InGaZnO₄ quenched into the amorphous state at 3 K ps⁻¹, O atom (bonded to 2 In and 1 Zn; 2.95 Å from the defect) at an O vacancy holding two H (charge 0; as two H on metals; the missing O was bonded to 1 In, 1 Ga and 2 Zn; nearest metals Ga at 1.9 Å, Zn at 2.2 Å, In at 2.4 Å, Zn at 2.5 Å and Ga at 3.5 Å) | LAK on r2SCAN geometries (remark: such values missed their lab check; a learned potential made the glass) | nuclear quadrupole coupling constant C_Q of ¹⁷O 5.26 MHz